Computed values

With hybrid DFT (HSE06), we obtain for Al3InP3Sb [R3m, rhombohedral] a mean electron effective mass of 0.33 m_e.
Calculations on Ga4Ba [I4/mmm, tetragonal] with DFT (r2SCAN) yield a lattice constant a of 4.571 Å, a lattice constant c of 10.70 Å, a density of 6.180 g/cm³ and a mean distance to the nearest neighbour of 2.805 Å. Experimentally, it has a = 4.555, c = 10.8 Å (BaAl4 type).